DFT results

We ran HSE06 hybrid DFT on palladium replacing nickel (PdNi) in Ir3Ni (P4/mmm) (1 in every 8 substituted) and found that its substitution energy E_sub is 0.5 eV.
We ran rMS-RPBEl on the (11-20) surface of AuInSn2 (R3m) (6.5 Å film) and found that its work function is 4.0 eV.
We ran MACE-MPA-0 (machine-learned potential) on V8SeS3 (I4mm) (remark: doubtful: it includes the strain energy of another functional's geometry) and found that its energy of mixing ΔE_mix (reference states: V2Se and V2S, both in space group P4/nmm) is 0.312 meV atom⁻¹.
When BaAg2SiSe2Te2 (C2) is calculated with HISS, the calculated E_gap is 1.5 eV.